Simulation summary

At the r2SCAN level, Sr2PbZrO6 (Fm-3m) (at 7.5 GPa) shows an a of 8.250 Å, a D_calc of 6.738 g/cc, an average nearest-neighbor distance of 2.216 Å, a minimum first-shell distance around Pb of 2.091 Å, a distance from lead to the furthest atom in its first coordination sphere of 2.091 Å and a ΔV/V of -4.425 %.
At the MACE-MPA-0 (machine-learned potential) level, Ca2BiNbO6 (Pmm2) shows a mean atomic volume of 17.3 Å³/atom.
At the PBE level, Ag3AuCu2Sn2 (Amm2) shows a calculated band gap of 0.00 eV.
According to MACE-MPA-0 (machine-learned potential), Ti3VSi4 (Pmmm) ((010) plane strained biaxially by -3%) has an E_strain of 23.00 meV/atom and a half-trace of the in-plane stress tensor (compression negative) of -9.561 GPa.
At the PBEsol level, Ga3P2As (Imm2) shows a mean atomic volume of 20.9 Å³/atom.
At the SevenNet-0 (machine-learned potential) level, In2HfZrSi2 (P-3m1) shows a heat of formation of -0.11 eV atom⁻¹.
According to SevenNet-l3i5 (machine-learned potential), HfTiN2 (P-6m2) has an elastic stiffness coefficient c44 of 92.46 GPa, a ν_H of 0.300, a longitudinal acoustic velocity (polycrystalline average) of 6.708 km s⁻¹, a speed of sound (shear waves, polycrystal) of 3.585 km s⁻¹ and an elastic-constant Debye temperature T_D of 542.2 K.
According to PBE+D3, La2GaAlO6 (R-3) (remark: doubtful) has a harmonic mean of the directional hole effective masses of 1.661 m0.